| compound | system | functional | remark | height of the crossing point above the initial-state minimum in the configuration coordinate diagram, electron capture at q = -1 [eV] | Marcus electron-capture barrier, q = -1 [eV] |
|---|---|---|---|---|---|
| baddeleyite-type HfO2 | barium substituting for hafnium (Ba_Hf), overall spin moment 1 μB when the defect charge is -1, 0 μB when it is -2 | DD-r2SCAN | one charge is never the lowest (negative U); such barriers missed their lab check, and real ones can be far lower | 1.12 | 1.57 |